[HSE06] tetragonal ordered SrCuSb0.75As0.25 [I4mm, tetragonal] (remark: doubtful: it includes the strain energy of another functional's geometry): energy of mixing from SrCuAs and SrCuSb in the P4/nmm structure = 7.892 meV/atom